Computed values

Calculations on a Zn atom (bonded to 4 O at 1.92 to 2.06 Å) in amorphous InGaZnO4 (cooled at 270 K/ps) (defect-free, quenched sample 1) with r2SCAN with semicore states (remark: such values missed their lab check; a learned potential made the glass) yield a quadrupole coupling C_Q of ⁶⁷Zn of 18.0 MHz.
Calculations on the reaction O-[C3H9Si]* + Hf(NMe2)4 → O-Hf(NMe2)3* + [C3H9Si]NMe2 (Hf(NMe2)4 = tetrakis(dimethylamido)hafnium) at a full inhibitor layer of (dimethylamino)trimethylsilane (bound by SiMe3(NMe2) + H* → SiC3H9* + C2H7N; 3.0 per nm²), less one molecule per cell, on hydroxylated m-ZrO2(-111) with 4.5 × 10¹⁴ bridging OH/cm² (in-plane cell area 1.33 nm²) with rev-vdW-DF2//r2SCAN+rVV10 (remark: not checked against measurements; the separated products may be too high) yield a reaction energy (from the separated reactants to the separated products) of -0.41 eV.
Calculations on gaseous Sb(SiMe3) (name: (trimethylsilyl)antimony) with ωB97M-V//ωB97X-D3(BJ) (remark: the singlet is spin-contaminated, so the true gap is probably about twice this) yield an electronic energy of the singlet relative to the triplet of 0.25 eV.
With LAK on r2SCAN geometries, we obtain for an O atom (neighbours Zn at 1.92 Å (which has 4 O), Zn at 1.96 Å (5 O), Zn at 1.97 Å (4 O), Ga at 2.21 Å (4 O); 2.95 Å from the defect) at an O vacancy (charge +1; the missing O was bonded to 1 Ga and 2 Zn; nearest metals Ga at 1.7 Å, Zn at 1.9 Å, Zn at 2.3 Å, Ga at 3.0 Å and Ga at 3.5 Å) in amorphous Ga-Zn oxide (Ga:Zn = 1:2) (remark: not checked against measurements; a learned potential made the glass; this form is never the stable one in HSE06) an isotropic ¹⁷O hyperfine coupling of -56.5 MHz, a principal ¹⁷O hyperfine value (smallest in size) of -45.8 MHz, a principal ¹⁷O hyperfine value (middle in size) of -45.9 MHz and a principal ¹⁷O hyperfine value (largest in size) of -77.8 MHz.
Calculations on Ta on the Si site in β-Si3N4 (charge 0, spin 1/2, about Cs symmetry, nucleus: Ta with 5 N at 1.94 to 2.73 Å, part of the defect and with the most spin) with hybrid DFT (HSE06) (remark: transition-metal guests' couplings missed their lab check; the orbital term is left out, and may be large; the isotropic part lacks core polarization; in a test radical the isotropic part was over 25% off the all-electron value) yield an axial ¹⁸¹Ta hyperfine coupling b (A∥ = a + 2b) of 61.8 MHz.
Calculations on one impact of a neutral 5 eV H atom on single-layer MoS2 nanosheet (incidence along the surface normal, impact parameters of 1.44 Å and 1.89 Å with respect to two first-layer S atoms, surface temperature 0 K, depth counted downward from the top host atom) with r2SCAN molecular dynamics (remark: one trajectory, not a mean) yield a gain in potential energy (at 0.3 fs) of -0.05 eV, a gain in potential energy (at 2.3 fs) of -0.08 eV, a gain in potential energy (at 4.3 fs) of -0.15 eV, a gain in potential energy (at 6.3 fs) of -0.23 eV, a gain in potential energy (at 8.3 fs) of 0.27 eV and a gain in potential energy (at 10.5 fs) of 0.55 eV.
With RPBE//rev-vdW-DF2, we obtain for SiHCl adsorbed on Si-terminated Mo3Si(110) (remark: the same calculation in rev-vdW-DF2 missed its lab check; some starts fell apart, so it may be short-lived) a formation energy (against SiH4(g), HCl(g) and H2(g)) of -1.28 eV.
Calculations on the gas-phase dissociation Si(NEtMe)(OMe)3⁺ → Si(NEtMe)(OMe)2⁺ + OCH3 with ωB97M-V//ωB97X-D3(BJ) (remark: not checked against measurements) yield a dissociation energy at 0 K of 3.14 eV.
With LAK on r2SCAN geometries, we obtain for an O atom (bonded to 1 Ga and 2 Zn; 3.24 Å from the defect) at an O vacancy (charge +2; the missing O was bonded to 1 In, 2 Ga and 1 Zn; nearest metals Zn at 2.3 Å, In at 2.6 Å, Ga at 2.8 Å, Ga at 2.9 Å and Ga at 3.1 Å) in amorphous indium gallium zinc oxide with an atomic ratio of In:Ga:Zn = 1:3:6 (remark: such values missed their lab check; a learned potential made the glass) a quadrupole coupling C_Q of ¹⁷O of 4.31 MHz.
With transition-state theory on r2SCAN+rVV10, we obtain for the reaction HfCl4 → HfCl3* + Cl* at a full inhibitor layer of acetylacetone (enol) (bound by Hacac → C5H7O2* + H*; 2.6 per nm²) on bare C54 TiSi2(001) surface (1.57 nm² slab cell, gas phase at 10 Pa) (remark: not checked against measurements; an unconfirmed saddle; other bonds change too; the inhibitors move aside, over an unknown barrier; the slab has a lower form; with estimated vibrations) a Arrhenius activation energy of the reaction from the adsorbed state (250 °C) of 0.97 eV, a log10 of the prefactor of the reaction from the adsorbed state in s⁻¹ (250 °C) of 13.1, a log10 of the rate constant of the reaction from the adsorbed state in s⁻¹ (250 °C) of 3.7, a log10 of the reverse rate constant in s⁻¹ (250 °C) of 9.1 and a log10 of the forward rate per site in s⁻¹, ignoring the reverse reaction (250 °C) of -5.2.
Calculations on the reaction CO* → C* + O* on Al-terminated θ-CuAl2(001) precovered with 10.9 O per nm² (slab cell with a surface area of 1.46 nm²) with harmonic transition-state theory on optB88-vdW//rev-vdW-DF2 (remark: the same calculation in rev-vdW-DF2 missed its lab check on clean surfaces' barriers; the surface itself rearranges; the layer rearranges into a higher form than its reference, and a lower one may exist; an adsorbed state may be short-lived; the layer has a lower arrangement that the search missed; the saddle has no imaginary mode on a rigid slab; may include a further rebuilding of the surface; the saddle is mainly another motion than the bond's breaking) yield a log10 of the forward rate constant in s⁻¹ (200 °C) of 5.5, a log10 of the forward rate constant in s⁻¹ (300 °C) of 6.7 and a log10 of the forward rate constant in s⁻¹ (400 °C) of 7.6.
Calculations on a surface Al atom (bonded to 3 O, and to Cl of the adsorbate; 0.2 Å below the adsorbate-free surface's top heavy atom) beside reacted HfCl4 (split into Cl3Hf (on Al and O) and Cl (on Al)) on bare a-Al2O3 surface (areal coverage of 0.90 per square nanometer) with r2SCAN ΔSCF on r2SCAN+rVV10 geometries (remark: its lab check passed, but had no case like this; one small patch, and a learned potential made the glass; its calibration, in a metal, may not carry over; other products may be lower) yield a core-level Al 2p3/2 binding energy (from the vacuum level of the adsorbate-free surface, calibrated to one measured line) of 80.55 eV.
Calculations on an interstitial Ag atom in 4H-SiC (total spin moment of 1 μB in the 0 charge state and 0 μB in the -1 charge state, with a metastable structure in the -1 charge state) with hybrid DFT (HSE06) (remark: one charge is never the lowest (negative U); such barriers missed their lab check, and real ones can be far lower) yield a classical capture barrier from the configuration-coordinate curves (electron capture at charge 0) of 0.01 eV, a Marcus capture barrier (electron capture at charge 0) of 0.01 eV and a Marcus capture barrier (hole capture at charge -1) of 2.45 eV.
With rev-vdW-DF2, we obtain for the reaction TiCpCl2* + AlH3Cl* → TiHCpCl2* + AlH2Cl* on Al-terminated Al3Ti(110) (remark: this method puts whole depositions too far uphill) a reaction energy (each species adsorbed separately) of -0.21 eV.
With DFT (r2SCAN), we obtain for an O atom (neighbours Zn at 1.93 Å (which has 4 O), In at 2.04 Å (5 O), In at 2.20 Å (6 O)) in amorphous indium gallium zinc oxide with an atomic ratio of In:Ga:Zn = 1:2:1 (undefected host, quenched structure no. 1) (remark: not checked against measurements; a learned potential made the glass) an initial-state O 1s binding-energy shift (relative to its element's mean in the defect-free film) of -0.21 eV.
With harmonic transition-state theory on RPBE//rev-vdW-DF2, we obtain for the formation of Co(TMEDA)Cl* and AlH3Cl* from Co(TMEDA)Cl2* and AlH3* over Al/Co-terminated CoAl(110) (tmeda: tetramethylethylenediamine) (remark: may include the slab's own magnetism; only an estimate, as no saddle converged; further bonds break past the saddle) a log10 of the forward rate constant in s⁻¹ (200 °C, per site at unit coverages) of 9.7, a log10 of the forward rate constant in s⁻¹ (300 °C, per site at unit coverages) of 10.1 and a log10 of the forward rate constant in s⁻¹ (400 °C, per site at unit coverages) of 10.5.